formula & space group & method & As–neighbour distance averaged over the 4 closest atoms [Å] & P–neighbour distance averaged over the 4 closest atoms [Å] \\
\hline
ordered AlAs$_{0.4}$P$_{0.2}$Sb$_{0.4}$ & C2, no. 5 & PBE & 2.499 & 2.413 \\